Computed values

Ba$_{2}$Ir$_{2}$SnSi (P4mm) by r2SCAN => near-Fermi-level density of states (DOS, window half-width ≈ 0.4 eV) 0.548 states/eV per atom